Calculated properties

compound	case	method	remark	nuclear quadrupole coupling constant C_Q of ¹⁷O [MHz]	electric-field-gradient (EFG) asymmetry η
a-InGaZnO4 (cooling rate 3 K/ps)	O atom (bonded to 1 In and 3 Zn; 3.75 Å from the defect) at an O vacancy holding two H (charge 0; as two H on metals; the missing O was bonded to 3 In and 1 Zn; nearest metals Zn at 1.9 Å, In at 2.2 Å, In at 2.2 Å, In at 2.3 Å and Ga at 3.1 Å)	r2SCAN	such values missed their lab check; a learned potential made the glass	-2.17	0.21